Calculated properties

monoclinic Ga₄S₇Sr (space group C2/c) by r²SCAN (remark: without LO-TO splitting) → top zone-centre optical mode 427 cm⁻¹
tetragonal Ga₃Ir₂Pd (space group P4/mmm), +4.5% shear, axes [100] and [001] by MN12-SX → calculated energy band gap 0.00 eV